DFT results

DFT-HSE06 predicts that the Si_N-O_N complex in β-trisilicon tetranitride (charge -1, spin 1/2, on the N site with 3 Si at a mean 1.74 Å and the N site with 3 Si at a mean 1.74 Å, about C1 symmetry, nucleus: Si with 3 Si at 2.17 to 2.19 Å, part of the defect, 2.54 Å from the atom with the most spin) (remark: the isotropic part lacks core polarization) has a ²⁹Si A-tensor principal component of least magnitude of -122 MHz, a ²⁹Si principal hyperfine coupling constant (intermediate in magnitude) of -146 MHz and a silicon-29 hyperfine interaction along the principal axis of strongest coupling of -153 MHz.